Calculated properties

- 3R-NbS2: HSEsol density of states N(E) averaged over approximately EF ± 0.2 eV 0.734 states/eV per atom, avg. Fermi velocity vF 2.805 10⁵ m/s
- RuRhGa2 (No. 123): LDA density of states N(E) averaged over approximately EF ± 0.2 eV 0.364 states/eV per atom, avg. Fermi velocity vF 5.950 10⁵ m/s
- VCoSi (No. 189): MACE-MPA-0 (machine-learned potential) (remark: without LO-TO splitting) top zone-centre optical mode 438 cm⁻¹
- Au2CdGeSeSTe2 (No. 8): r2SCAN ⟨dNN⟩ (Au site, 4-fold coordination) 2.673 Å
- B5N3P2 (No. 44): PET-MAD-S 1.6 (machine-learned potential) bulk modulus K 236 GPa
- KCaP (No. 129): PBEsol C13 19.54 GPa, C33 42.99 GPa, C44 6.26 GPa, polycrystalline Poisson's ratio ν (Hill average) 0.304, polycrystalline longitudinal sound velocity 4.560 km s⁻¹, polycrystalline transverse sound velocity 2.421 km s⁻¹
- MnS2 (No. 166), (0001)-plane biaxial strain: +2.4%: r²SCAN+rVV10 ε⊥ (normal to the (0001) plane) -1.342 %
- ScRhZnAu (No. 47): LDA (remark: doubtful: it includes the strain energy of another functional's geometry) formation enthalpy -0.65 eV per atom
- KBrCl2 (No. 166): mTASK (remark: doubtful) mh* (harmonic average over directions) 3.241 m_e
- ordered Cd0.5Zn0.5Se0.5Te0.5 (No. 160): r2SCAN (remark: without LO-TO splitting) top zone-centre optical mode 182 cm⁻¹
- Lu3ScB8 (No. 191), (11-20)-plane biaxial strain: -1%: OFR2 density of states N(E) averaged over approximately EF ± 0.4 eV 0.275 states/eV per atom, strain-induced change in total energy 3.488 meV per atom, ⟨σ∥⟩ (tension positive) -4.771 GPa
- Mg3STe2 (No. 164): r2SCAN effective mass of electrons 0.27 m_e